{"formula": "Ru(0001) with adsorbed BN", "xc": "rev-vdW-DF2", "net Bader charge on the adsorbate [e]": -0.71, "work function change on adsorption (one adsorbate per 1.02 nm²) [eV]": 0.10, "highest harmonic wavenumber of the adsorbate [cm-1]": 1155}